{"formula": "α-cristobalite SiO2(101) with a single-silanol density of 4.9 nm⁻²", "case": "reaction O-SiH(NMe2)(OH)* + H2O → O-SiH(OH)2* + HNMe2 (co-reactant's ligand exchange; following O-H* + SiH(NMe2)3 → O-SiH(NMe2)2* + HNMe2 and then O-SiH(NMe2)2* + H2O → O-SiH(NMe2)(OH)* + HNMe2; the grafted Si is bonded to one O of the surface), 1.63 nm² supercell", "xc": "r2SCAN+rVV10", "TS bond length of the new Si-O bond [angstrom]": 2.39, "TS bond length of the new H-O bond [angstrom]": 1.08, "TS bond length of the new H-N bond [angstrom]": 1.04, "interatomic O-H distance at the TS for the shorter of two bonds that break [angstrom]": 1.38, "interatomic O-H distance at the TS for the longer of two bonds that break [angstrom]": 1.71, "TS bond length of the scissile Si-N bond [angstrom]": 1.87}